r2SCAN meta-GGA gives CrNi₅Pt₂ [#55] a DOS(EF) of 1.08 per eV per atom.
r2SCAN+rVV10 with HSE06 band edges gives the wolframite-type InNbO₄(010)/orthorhombic BaI₂(101) heterointerface (remark: this method missed its lab check) an Ev(InNbO₄) - Ev(BaI₂) of -1.81 eV and an Ec(InNbO₄) - Ec(BaI₂) of -0.88 eV.
r2SCAN meta-GGA gives K₂CoTe₃O₁₂ [#166] an electric field gradient Vzz at K of 0.45 ×10²¹ V/m², an asymmetry parameter of the electric field gradient at K of 0.23, a magnitude of CQ(K) of 0.653 MHz, a highest nuclear quadrupole resonance frequency of potassium of 0.329 MHz, an electric field gradient Vzz at Co of -11.5 ×10²¹ V/m² and an asymmetry parameter of the electric field gradient at Co of 0.11.
r2SCAN+SOC predicts that pyrochlore Ca₂Ru₂O₇ has a magnetic anisotropy constant K of 0.22 MJ/m³ and a magnetocrystalline anisotropy energy of 0.090 meV per magnetic atom.
r2SCAN+rVV10 gives KCeAgTe4 [Pmmn] an electric field gradient Vzz at K of 0.32 ×10²¹ V/m², an asymmetry parameter of the electric field gradient at K of 0.14, a magnitude of CQ(K) of 0.465 MHz and a highest nuclear quadrupole resonance frequency of potassium of 0.233 MHz.
r2SCAN+rVV10 gives Ca2Ag2BiSb [Pm] a density of states at the Fermi energy including spin-orbit interaction of 0.017 per eV per atom.
r2SCAN+SOC predicts that Cr₄MnAl [#123] has a m_orb(Mn) for M ∥ c of 0.006 μ_B and a mL(Mn) with spins along the a direction of 0.006 μ_B.
B3LYP predicts that Er [#194] (remark: 4f moments left out) has a spin contribution to the Er magnetic moment of 0.35 μ_B. In the lab, it shows an ordered moment of 9 μB (hcp, for Er, neutron diffraction).
r2SCAN with HSE06 band edges gives a native tungsten interstitial in Tb₃WO₆(BO₃) [#173] (in the growth limit that most favours this defect) (remark: further charges may be stable) a charge-state 0 formation energy (EF at the VB maximum) of 6.34 eV.
HSE06+SOC predicts that TeSe [#1] has a thermopower S (undoped, T = 600 K) of -33 μV K⁻¹.
r2SCAN+SOC gives HgGa₂Se₂ [#166] an undoped a-axis Seebeck coefficient at 600 K of -1050 μV K⁻¹ and a Sc (undoped, 600 K) of 478 μV K⁻¹.
r2SCAN+SOC predicts that electrons in Ca₃InP₃ [#62] has a maximum PF/τ at 300 K with a Seebeck coefficient of at least 100 μV/K in magnitude of 5.5 ×10¹⁰ W/(m K² s).
r2SCAN meta-GGA predicts that the 197Au Mössbauer spectrum of La₄Au₂N [#139] has a ΔEQ(Au) of 4.12 mm/s, an electric field gradient Vzz at Au of 38.8 ×10²¹ V/m² and an asymmetry parameter of the electric field gradient at Au of 0.00.
r2SCAN meta-GGA gives the 193Ir Mössbauer spectrum of NbIr3 [P63/mmc] a ΔEQ(Ir) of -1.68 mm/s, an electric field gradient Vzz at Ir of -10.4 ×10²¹ V/m² and an asymmetry parameter of the electric field gradient at Ir of 0.55.
DD-RSH-CAM predicts that a tellurium-for-antimony substitution in Ca₂Sb₂S₅ [#14] (Wyckoff 4e, x = 0.38, y = 0.66, z = 0.95) (remark: further charges may be stable) has a (-1/+1) thermodynamic transition level above the valence band edge of 1.48 eV, a (-1/+1) thermodynamic transition level below the conduction band edge of 0.91 eV, a (-3/-1) thermodynamic transition level above the valence band edge of 1.73 eV and a (-3/-1) thermodynamic transition level below the conduction band edge of 0.66 eV.
vdW-DF-cx gives LaAuSb₂ [#129] a bulk modulus B0 of 74 GPa.